First-principles data

Calculations on the gas-phase ion-pair formation e⁻ + TaCl3(NEtMe) → TaCl2(NEtMe)⁺ + Cl⁻ + e⁻ with B2GP-PLYP-D3(BJ)//ωB97X-D3(BJ) (remark: not checked against measurements) yield a thermochemical threshold energy at 0 K of 7.51 eV.
With r²SCAN+rVV10, we obtain for the reaction BH3(g) → BH2* + H* (dissociative adsorption) at the two atoms of one dimer (bare Ge and bare Ge) on clean Si(001)-2×1 (2.36 nm² cell) a length of the new B-Ge bond in the product of 1.98 Å and a length of the new H-Ge bond in the product of 1.55 Å.
With HSE06 ΔSCF on r²SCAN+rVV10 geometries, we obtain for an N atom (in a molecule with no bond to the surface; bonded to H and 2 C; accepting an H bond from O) of intact adsorbed HNMe2 on amorphous SiO2 surface at a coverage of 4.1 OH per nm² (surface coverage 0.69 nm⁻²) (remark: its lab check passed, but had no case like this; one small patch, and a learned potential made the glass; the surface is metastable, as it has a lower form; at best metastable, as a reacted form is lower) a core-level N 1s binding energy (from the vacuum level of the adsorbate-free surface, calibrated to one measured line) of 405.92 eV.
With RPBE//rev-vdW-DF2, we obtain for Ir(EtCp) adsorbed on Ir(211) (remark: the same calculation in rev-vdW-DF2 missed its lab check) a formation energy (against Ir(s), CH4(g) and H2(g)) of 6.92 eV.
Calculations on the gas-phase reaction La(OiPr)3 → La(OH)(OiPr)2 + propene with ωB97M(2)//PBE0-D3(BJ) (remark: not checked against measurements) yield an activation enthalpy at 298 K (one step) of 273.6 kJ/mol.
With r²SCAN-D4//ωB97X-D3(BJ), we obtain for dissociative electron attachment to gas-phase CFClBr yielding CClBr⁻ + F (remark: not checked against measurements) a thermochemical threshold energy at 0 K of 2.46 eV.
Calculations on θ-CuAl2 (space group I4/mcm, tetragonal) with optB88-vdW//rev-vdW-DF2 (remark: not checked against measurements) yield a harmonic free energy of formation at 200 °C of -0.167 eV/atom, a harmonic free energy of formation at 300 °C of -0.167 eV/atom and a harmonic free energy of formation at 400 °C of -0.166 eV/atom.
Calculations on the gas-phase reaction ZnCl(iPr-amd) → ZnCl + iPr-amd (iPr-amd: N,N'-diisopropylacetamidinato) with a collision-limit estimate on PBE0-D3(BJ) (remark: not checked against measurements) yield a log10 of an upper bound on the high-pressure rate constant in s⁻¹ (200 °C) of -20.2, a log10 of an upper bound on the high-pressure rate constant in s⁻¹ (300 °C) of -13.3 and a log10 of an upper bound on the high-pressure rate constant in s⁻¹ (400 °C) of -8.5.
With LDA, we obtain for 3-layer GaS with AbbA BccB CaaC stacking (atomic planes listed from the bottom, A/B/C for anions and a/b/c for cations) (remark: not checked against measurements) a valence band maximum relative to the vacuum above of -5.915 eV and a conduction band minimum relative to the vacuum above of -4.193 eV.
Calculations on a surface Al atom (bonded to 6 Ru and 2 Al, and to O of the adsorbate; 0.2 Å above the adsorbate-free surface's top heavy atom) beside reacted AlMe2(OiPr) (split into C4H10AlO (on Al and Ru) and CH3 (on Ru)) on clean (110)-oriented RuAl surface (surface coverage 1.00 nm⁻²) with r²SCAN on r²SCAN+rVV10 geometries (remark: other products may be lower) yield a Bader charge of Al (ground state) of 1.96 e and a Bader charge of Al (with the core hole, counting its charge) of 0.68 e.
Calculations on the gas-phase reaction ReH(CO)5 → ReH(CO)4 + CO with r²SCAN-D4//PBE0-D3(BJ) (remark: not checked against measurements) yield a bond dissociation enthalpy at 298 K of 208.3 kJ/mol.
Calculations on an O atom (bonded to 1 In and 2 Ga at 1.85 to 2.16 Å) in a-InGaZnO (In:Ga:Zn = 2:1:1) (non-defective cell, melt-quench realization 5) with HSE06 on r²SCAN geometries (remark: such values missed their lab check; a learned potential made the glass; the sign means little, as η is near 1) yield a quadrupole coupling C_Q of ¹⁷O of 5.41 MHz.
Calculations on InGaZnO4 (R3m) with Ca on 6.25% of the Zn sites (7.7×10²⁰ cm⁻³) (crystal with Ga and Zn in separate layers, periodic array of neutral dopants, at the undoped r2SCAN lattice, no spin-orbit coupling) with TASK on r²SCAN geometries (remark: the same calculation in HSE06 missed its lab check) yield a calculated change in the band gap on doping (between the host-like band edges) of 0.084 eV.
With rev-vdW-DF2 on r²SCAN+rVV10 geometries, we obtain for a single Re adatom on freestanding graphene with a four-atom hole (one C and its three neighbours) passivated by one H per rim atom (6 rim atoms) (remark: the same calculation in r2SCAN+rVV10 missed its lab check; a lower state that displaces an atom of the sheet isn't counted) an energy relative to an adatom on the pristine sheet (at its deepest site) of -2.07 eV.
Calculations on the reaction SiH3Cl(g) → SiH3* + Cl* (dissociative adsorption) at neighbouring atoms of two dimers in one row (bare Si and bare Si) on otherwise H-passivated Si(001)-2×1 surface (2.36 nm² surface cell) with RPBE//r²SCAN+rVV10 (remark: r2SCAN+rVV10 missed its lab check on barriers) yield an activation barrier (from the adsorbed state) of 0.18 eV, a transition-state energy (relative to the separated reactants) of 0.41 eV, a reverse barrier of 2.44 eV and an overall barrier (largest rise from any state to a later one) of 0.41 eV.
Calculations on gaseous LiCl (name: lithium chloride) with PBE0-D3(BJ)//ωB97X-D3(BJ) (remark: not checked against measurements) yield a vertical ionization energy of 9.94 eV, an adiabatic ionization energy of 9.65 eV, a vertical electron affinity of 0.64 eV and an anion vertical detachment energy of 0.72 eV.
With r²SCAN+rVV10, we obtain for a nickel film strained to the in-plane lattice constant of bare, tantalum-terminated θ-TaN(0001) (2 ML thick) (remark: the slab's magnetism may be an artefact) a work function of 3.98 eV, a shortest distance from the first layer to substrate Ta of 2.59 Å, a Bader charge per atom of the first layer of -0.43 e, a magnitude of the top layer's Hirshfeld spin moment per atom of 1.06 μB and a top layer's d-band centre relative to the Fermi level of -1.74 eV.
With r²SCAN+rVV10, we obtain for the band of the up-and-down vibration of H bonded to three Ru (2 modes per cell) at the reacting site after the step H2 → H* + H* (H2 dissociates at a bond to H) on bare Ru(0001) (1.0 nm² cell) (remark: such values missed their lab check in r2SCAN+rVV10; the product may have lower forms) a harmonic wavenumber of the band's lowest mode of 1117 cm-1 and a harmonic wavenumber of the band's highest mode of 1124 cm-1.
Calculations on the ligand transfer F* + SiCl2(CH3)2 → Cl* + SiFCl(CH3)2, which hands Cl to a top Hf atom (originally bonded to 6 F) on (100)-oriented HfF4 surface (1.52 nm² surface cell) with r²SCAN+rVV10 yield a Bader charge of the reacting Hf atom at the transition state of 2.90 e, a Bader charge of the reacting F atom at the transition state of -0.78 e, a Bader charge of the reacting Si atom at the transition state of 2.90 e and a Bader charge of the reacting Cl atom at the transition state of -0.66 e.
Calculations on D022 Al3Ta (Al3Ti-type (D0_22) monocrystal with (111) top facet, current flow along [1-10], zero surface specularity) with r²SCAN + a Boltzmann size-effect model (remark: not checked against measurements; its bulk resistivity comes from a calculation that missed its lab check) yield a square-wire resistivity at 295 K (5 nm wide) of 130 μΩ cm, a square-wire resistivity at 295 K (10 nm wide) of 78.9 μΩ cm and a square-wire resistivity at 295 K (20 nm wide) of 52.0 μΩ cm.
With PBE0-D3(BJ) on r²SCAN+rVV10 geometries, we obtain for the reaction Al-O + HF → Al-F + H-O of one molecule with one Al-O bond in amorphous phase of Al2SiO5 (one typical bond, r = 1.75 Å, θ(Al–O–Al) = 93°/146° to it, nearest neighbors of attacked Al: 4 O, of leaving O: 3 Al) (remark: barely checked against measurements; a learned potential made the glass; other bonds change too; probably about 0.2 eV too low, to judge by coupled cluster on molecules; the search is unsure in glasses with a metal; a higher saddle may lie on the way) a transition-state energy (relative to the free gas and the empty glass) of 0.86 eV and an activation barrier (from the molecule's lowest state beside the bond) of 1.39 eV.
Calculations on nitrogen interstitial migration in NiSi (space group Pnma, orthorhombic) (slowest direction, parallel to [010]) with r²SCAN + harmonic transition-state theory (remark: not checked against measurements; one hop wasn't confirmed by a DFT saddle, so a barrier may be higher; reaching this path from the most stable site may cost more) yield a log10 of the diffusivity in m²/s (100 °C) of -21.3, a log10 of the diffusivity in m²/s (400 °C) of -14.6, a log10 of the diffusivity in m²/s (800 °C) of -11.4, an activation energy of diffusion (Arrhenius slope at 400 °C) of 1.12 eV and a log10 of the diffusion prefactor D0 in m²/s (400 °C) of -6.2.
Calculations on Pca2₁ Hf0.5Zr0.5O2 with 6.25% Ti on the cation sites ((001) film, +2% epitaxial strain, one Hf15Zr15Ti2O64 SQS supercell) with HSE06 on r²SCAN+rVV10 geometries (remark: not checked against measurements) yield a calculated band gap (counting any defect levels) of 4.73 eV.
Calculations on the gas-phase reaction WCl6 + SiH4 → WHCl5 + SiH3Cl with CCSD(T)//PBE0-D3(BJ) (remark: not checked against measurements) yield a reaction enthalpy at 298 K of -8.1 kJ/mol.
Calculations on breakdown of Rh(CH2CHCH2)(CO)2 already adsorbed on rhodium (211) into Rh(CO)2* and CH2CHCH2* with rev-vdW-DF2 (remark: an earlier saddle may be higher) yield a Rh-C distance in the transition state (breaking bond) of 3.31 Å, a magnitude of the transition state's imaginary frequency (rigid slab) of 64 cm-1, a net Bader charge on the adsorbate in the transition state of -0.31 e and a zero-point correction to the forward barrier of 0.00 eV.
With r²SCAN+rVV10//rev-vdW-DF2, we obtain for TaCl2 adsorbed on N-terminated ε-TaN(10-11) (remark: the same calculation in rev-vdW-DF2 missed its lab check) a formation energy (against Ta(s), HCl(g) and H2(g)) of -3.86 eV.
Calculations on interstitial O in amorphous InGaZnO4 (cooled at 3 K/ps) (at a site where it rests at charge 0 as a peroxide ion, with O bonded to Ga at 1.98 Å, In at 2.13 Å, and O bonded to Zn at 2.01 Å, In at 2.23 Å, Fermi level at the conduction band minimum, against ½O2) with HSE06 (remark: a learned potential made the glass; not checked against measurements, and a related check on crystals missed; one site in one model) yield a formation energy (charge 0) of 1.31 eV and a formation energy (charge -2) of -0.62 eV.
Calculations on Hf_In in c-In2O3 (1 × 10²⁰ cm⁻³ defects in the +1 charge state on C2 indium sites, excluding phonon scattering by free carriers) with HSE06 (partly with r²SCAN force constants) + T-matrix and Boltzmann transport (remark: the same calculation in r2SCAN missed its lab check on dopants that give free carriers; the defect's scattering is probably a little low) yield a mean phonon-defect scattering rate from the force-constant change alone (0.5 THz) of 0.0019 ns⁻¹, a mean phonon-defect scattering rate from the force-constant change alone (1 THz) of 0.038 ns⁻¹, a mean phonon-defect scattering rate from the force-constant change alone (1.5 THz) of 0.24 ns⁻¹, a mean phonon-defect scattering rate from the force-constant change alone (2 THz) of 0.97 ns⁻¹, a mean phonon-defect scattering rate from the force-constant change alone (3 THz) of 9.5 ns⁻¹ and a mean phonon-defect scattering rate from the force-constant change alone (4 THz) of 15 ns⁻¹.
With r²SCAN+rVV10, we obtain for Ni single atom on a free-standing 1H-WSe2 monolayer with a single O-for-Se substitution in the top Se layer (adsorbed from above) a Bader charge of Ni of 0.34 e, a Hirshfeld moment of Ni of 0.00 μB, a net spin moment of 0 μB, a shortest Ni-O distance of 2.02 Å, a shortest Ni-Se distance of 2.23 Å and a shortest Ni-W distance of 2.40 Å.
With r²SCAN+rVV10//rev-vdW-DF2, we obtain for the reaction CCCHCHO* + O* → CCCHCO* + OH* on Cu(111) (remark: the same calculation in rev-vdW-DF2 missed its lab check) an activation barrier from the separately adsorbed reactants of 1.47 eV.
Calculations on a surface Ti atom (bonded to 5 N, and to Cl of the adsorbate; 0.1 Å above the adsorbate-free surface's top heavy atom) beside reacted ClF3 (split into Cl (on Ti) and 3 × F (on Ti)) on clean (100)-oriented TiN surface (surface coverage 0.86 nm⁻²) with r²SCAN+rVV10 (remark: other products may be lower) yield a shortest bond length Ti-N of 2.12 Å, a longest bond length Ti-N of 2.23 Å and a bond length Ti-Cl (to the adsorbate) of 2.29 Å.
With r²SCAN+rVV10, we obtain for a Cl atom (bonded to Si of the surface) of reacted SiCl4 (split into Cl3Si (on N and Si) and Cl (on Si)) on β-Si3N4 (0001) surface without adsorbates (surface coverage 0.67 nm⁻²) (remark: the surface is metastable, as it has a lower form; other products may be lower) a bond length Cl-Si (to the surface) of 2.02 Å and a height above the adsorbate-free surface's top heavy atom of 1.4 Å.